Calculated properties

Formula; Case; Method; Remark; Result
uncovered (110) face of tungsten; N atom (bonded to 2 C and Ti) of intact adsorbed Ti(NMe2)4, surface concentration Γ = 0.88 nm⁻²; PBEsol ΔSCF on r2SCAN+rVV10 geometries; "its lab check passed, but had no case like this; at best metastable, as a reacted form is lower; the hole is probably overscreened in this small cell; a charge-transfer final state, so the main line may lie higher"; BE(N 1s) relative to the Fermi edge with single-line experimental calibration 398.10 eV
β-Si3N4(0001) slab terminated by 6.0 NH2 and 6.0 NH per square nanometer of surface; "surface N atom (bonded to H and Si, and to Si of the adsorbate; donating an H bond to N; level with the adsorbate-free surface's top heavy atom) beside the adsorbed product of the step N-H* + SiI4 → N-SiI3* + HI, surface concentration Γ = 0.67 nm⁻²"; HSE06 ΔSCF on r2SCAN+rVV10 geometries; "its lab check passed, but had no case like this; the product may have lower forms"; "N 1s binding energy (referenced to the vacuum level of the adsorbate-free surface, calibrated to one measured line) 401.66 eV; XPS chemical shift of N 1s from the substrate component 1.22 eV"
hydroxylated (-111) surface of monoclinic HfO2 with 2.3 terminal and 2.3 bridging OH groups per nm²; "N atom (in C6H19N3OTa; bonded to 2 C and Ta; accepting an H bond from O; one of 2 alike) of the adsorbed product of the step O-Ta(NMe2)4* + H2O → O-Ta(NMe2)3(OH)* + HNMe2 (earlier: Ta(NMe2)5 binds at O-H and loses NMe2 as HNMe2), surface concentration Γ = 0.76 nm⁻²"; r2SCAN ΔSCF on r2SCAN+rVV10 geometries; "its lab check passed, but had no case like this; the product may have lower forms"; N 1s binding energy (referenced to the vacuum level of the adsorbate-free surface, calibrated to one measured line) 403.08 eV
bare 4H-SiC(11-20); "N atom (bonded to 2 C and Hf, and to Si of the surface; one of 3 alike) of intact adsorbed Hf(NMe2)4, surface concentration Γ = 0.93 nm⁻²"; HSE06 ΔSCF on r2SCAN+rVV10 geometries; "its lab check passed, but had no case like this; partly dissociated, with a bond stretched by over 18%"; N 1s binding energy (referenced to the vacuum level of the adsorbate-free surface, calibrated to one measured line) 405.11 eV
clean GaN(10-10); "surface N atom (bonded to 3 Ga, and to Ru of the adsorbate; 0.1 Å below the adsorbate-free surface's top heavy atom) beside reacted RuO4 (split into O3Ru (on Ga and N) and O (on Ga)), surface concentration Γ = 1.01 nm⁻²"; r2SCAN ΔSCF on r2SCAN+rVV10 geometries; "its lab check passed, but had no case like this; other products may be lower"; "N 1s binding energy (referenced to the vacuum level of the adsorbate-free surface, calibrated to one measured line) 401.61 eV; XPS chemical shift of N 1s from the substrate component -0.18 eV; initial-state N 1s chemical shift referenced to the substrate signal 0.02 eV; core-hole screening contribution to the N 1s BE shift relative to the substrate signal -0.20 eV"
silanol-terminated SiO2 (α-cristobalite, (101) face) with 4.9 single ≡Si–OH sites per nm²; "N atom (in C9H17N2O3Zr; bonded to 2 C and Zr; one of 2 alike) of the adsorbed product of the step O-Zr(C5H5)(NMe2)2* + O3 → O-Zr(NMe2)2(C5H5O3)* (earlier: ZrCp(NMe2)3 binds at O-H and loses NMe2 as HNMe2), surface concentration Γ = 0.61 nm⁻²"; PBEsol ΔSCF on r2SCAN+rVV10 geometries; "its lab check passed, but had no case like this; the product may have lower forms"; N 1s binding energy (referenced to the vacuum level of the adsorbate-free surface, calibrated to one measured line) 403.44 eV
hydroxylated β-Ga2O3(010), with 5.8 terminal OH and 5.8 bridging OH per nm²; "N atom (in NH2; bonded to 2 H, and to Ga of the surface; accepting an H bond from O) of the adsorbed product of the step OH* + NH3 → NH2* + H2O, coverage 0.73 per nm²"; PBEsol ΔSCF on r2SCAN+rVV10 geometries; "its lab check passed, but had no case like this; the product may have lower forms"; N 1s binding energy (referenced to the vacuum level of the adsorbate-free surface, calibrated to one measured line) 403.15 eV
clean Cu2O(111); N atom (bonded to 2 H and C, and to Cu of the surface) of intact adsorbed aniline, surface concentration Γ = 0.81 nm⁻²; PBEsol ΔSCF on r2SCAN+rVV10 geometries; "its lab check passed, but had no case like this; another termination may be more stable; the surface is metastable, as it has a lower form; includes a rearrangement of the slab"; N 1s binding energy (referenced to the vacuum level of the adsorbate-free surface, calibrated to one measured line) 406.13 eV